First-principles data

formula & space group & system & method & remark & result & lab value \\
\hline
HfSnO4 & P-4m2 & - & revTPSS & - & calculated energy gap 1.90 eV & - \\
Mo2S3Te & Imm2 & - & PBE+D3(BJ) & - & first-shell Te bond distance (max.) 2.695 Å & - \\
ZrSnSe$_{4}$ & - & 2D sheet, strained +0.75% along both in-plane axes & HSE & - & calculated minimum direct band gap 0.958 eV & - \\
GeBi$_{2}$Te$_{4}$ & - & 2D sheet, strained +1% along both in-plane axes & GGA-PBEsol & - & VBM depth below vacuum 5.23 eV & - \\
SnSeTe & P-3m1 & in the MoSeTe lattice & rVV10 & - & average DOS within approximately ±0.2 eV of the Fermi level 0.615 states/eV per atom; elastic tensor component C$_{11}$ 75.47 GPa; elastic tensor component C$_{12}$ 38.53 GPa; elastic tensor component C$_{13}$ 82.60 GPa; elastic tensor component C$_{33}$ 94.61 GPa; elastic tensor component C$_{44}$ -7.56 GPa & - \\
ZnGeSi2N4 & I-4 & -3% uniaxial strain along [001] & optB88-vdW & doubtful & average DOS within approximately ±0.2 eV of the Fermi level 0.050 states/eV per atom & - \\
B11 TiAg & - & uniaxial strain ∥ [100]: +1.5%, transverse dimensions constant & EAM (force field) & without LO-TO splitting & highest optical phonon frequency at Γ 252 1/cm & - \\
Sr$_{2}$ZrTiO$_{6}$ & I4/m & - & GGA-PBE & - & unit-cell parameter a 5.688 Å; cell length c 8.162 Å; ρ 5.161 g/cm3; average nearest-neighbor distance 2.125 Å & - \\
In$_{6}$TeO$_{12}$ & R-3 & - & GGA-PBEsol & - & volume 12.4 A^3/atom & - \\
B20 manganese monosilicide & - & -1.6% strain applied along the [111] axis & DFT-LDA & - & unit-cell parameter a 4.421 Å; ρ 6.383 g/cm3; average nearest-neighbor distance 2.239 Å; distance from manganese to the closest atom in its first coordination shell 2.218 Å; first-shell Mn bond distance (max.) 2.737 Å; mean strain normal to the load axis 0.337 % & unstrained MnSi (cubic, P213): a = 4.557 Å, density 5.85 g/cm³ (theoretical density) \\
SnPb$_{4}$SSe$_{4}$ & I4mm & -1% strain applied along the [100] axis & rev-vdW-DF2 & - & cell length c 30.50 Å; ρ 7.601 g/cm3; average nearest-neighbor distance 3.017 Å; distance from lead to the closest atom in its first coordination shell 2.979 Å; first-shell Pb bond distance (max.) 3.144 Å; mean strain normal to the load axis 0.328 % & - \\
Ru4Rh2CoIrAl8 & Cmmm & - & WC & doubtful: it includes the strain energy of another functional's geometry & ΔH$_{f}$ -0.80 eV atom⁻¹ & - \\